First-principles data

Within transition-state theory on optB88-vdW//r²SCAN+rVV10, the reaction Hf(NMe2)4 → HfC8H24N4(H)* (in which the surface's O-H bond parts, with what it took from the surface in brackets; Hf(NMe2)4 = tetrakis(dimethylamido)hafnium) at a full inhibitor layer of butanoic acid (bound by nPrCOOH + OH* → C4H7O2* + H2O; 5.0 per nm²) on amorphous HfO2 with 6.7 OH/nm² (in-plane cell area 1.19 nm², pressure of the gas 10 Pa) (remark: not checked against measurements; a higher saddle may lie on the way; a product has no bond to the surface, and might desorb; a surface atom is drawn up, over an unknown barrier; an unconfirmed saddle; one patch of a glass that a learned potential made; the product can fall back, so it assumes a further step that takes 1 s; with estimated vibrations) is found to have a log10 of the net rate per site in s⁻¹, ignoring competing reactions (150 °C) of -47.6, a log10 of the net rate per site in s⁻¹, ignoring competing reactions (250 °C) of -42.5 and a log10 of the net rate per site in s⁻¹, ignoring competing reactions (350 °C) of -39.0.
The reaction HfCl4 → HfCl3* + Cl* (opening one of the surface's Si-O bonds) on low-cristobalite SiO2(101) carrying 4.9 surface-bound OCH3 species per nm² (in-plane cell area 1.63 nm², pressure of the gas 10 Pa) was studied in transition-state theory on r²SCAN+rVV10 (remark: this method missed its lab check on sticking probabilities; a higher saddle may lie on the way; the product can fall back, so it assumes a further step that takes 1 s; with estimated vibrations), where its log10 of the net rate per site in s⁻¹, ignoring competing reactions (150 °C) equals -20.3, its log10 of the net rate per site in s⁻¹, ignoring competing reactions (250 °C) equals -19.3, its log10 of the net rate per site in s⁻¹, ignoring competing reactions (350 °C) equals -18.6 and its log10 of the net rate per site in s⁻¹, ignoring competing reactions (450 °C) equals -18.1.
Within transition-state theory on optB88-vdW//r²SCAN+rVV10, the reaction RuO4 → RuO3* + O* at a full inhibitor layer of 1,2,4-triazole (bound by triazole → C2H2N3* + ½ H2; 5.6 per nm²) on bare TiN(100) (1.78 nm² cell, gas at 10 Pa) (remark: not checked against measurements; from a constrained structure, not a true saddle; the top may be a constrained point on the way into the layer; with estimated vibrations) is found to have a log10 of the net rate per site in s⁻¹, ignoring competing reactions (350 °C) of -8.3.
Within transition-state theory on optB88-vdW//r²SCAN+rVV10, the reaction C8H18O3P* + H2O → OctPO3H2 + OH* at a full inhibitor layer of octylphosphonic acid (bound by OctPO3H2 → PC8H18O3* + ½ H2; 5.7 per nm²) on clean (0001) surface of ruthenium (in-plane cell area 1.57 nm², pressure of the gas 10 Pa) (remark: r2SCAN+rVV10 missed its lab check on layers' densities and losses; a higher saddle may lie on the way; includes a rearrangement of the surface; other bonds change too) is found to have a log10 of the net rate per site in s⁻¹, ignoring competing reactions (150 °C) of -26.1, a log10 of the net rate per site in s⁻¹, ignoring competing reactions (250 °C) of -21.0, a log10 of the net rate per site in s⁻¹, ignoring competing reactions (350 °C) of -17.6 and a log10 of the net rate per site in s⁻¹, ignoring competing reactions (450 °C) of -15.2.
Within transition-state theory on optB88-vdW//r²SCAN+rVV10, the reaction C8H17S* + H2O → OctSH + OH* at a full inhibitor layer of 1-octanethiol (bound by OctSH → C8H17S* + ½ H2; 6.1 per nm²) on bare W(110) (1.48 nm² cell, gas at 10 Pa) (remark: r2SCAN+rVV10 missed its lab check on layers' densities and losses; a higher saddle may lie on the way; other bonds change too) is found to have a log10 of the net rate per site in s⁻¹, ignoring competing reactions (150 °C) of -22.1, a log10 of the net rate per site in s⁻¹, ignoring competing reactions (250 °C) of -16.2, a log10 of the net rate per site in s⁻¹, ignoring competing reactions (350 °C) of -12.3 and a log10 of the net rate per site in s⁻¹, ignoring competing reactions (450 °C) of -9.4.
The reaction Ru(PhEt)(Et-chd) → RuC8H12* + C8H10* (Ru(PhEt)(Et-chd) = (1-ethyl-1,4-cyclohexadiene)(ethylbenzene)ruthenium) on bare Cu(111) (1.48 nm² cell, gas at 10 Pa) was studied in transition-state theory on optB88-vdW//r²SCAN+rVV10 (remark: r2SCAN+rVV10 missed its lab check on sticking probabilities; a by-product's leaving isn't counted; a structure isn't fully relaxed; an approximate top, which may be no true saddle; the product can fall back, so it assumes a further step that takes 1 s; with estimated vibrations), where its log10 of the net rate per site in s⁻¹, ignoring competing reactions (150 °C) equals 2.6, its log10 of the net rate per site in s⁻¹, ignoring competing reactions (250 °C) equals 1.6, its log10 of the net rate per site in s⁻¹, ignoring competing reactions (350 °C) equals -0.4 and its log10 of the net rate per site in s⁻¹, ignoring competing reactions (450 °C) equals -2.0.